We ran r2SCAN meta-GGA on ordered CuAlSe₁.₅Te₀.₅ (space group C2) and found that its atomic volume is 23.0 A^3/atom. When ordered Ta₀.₂₅Nb₀.₇₅Mo (space group Pmmm) is calculated with HSE06 hybrid DFT, the lowest optical phonon frequency at Γ (imaginary shown as negative) is 89.40 cm-1.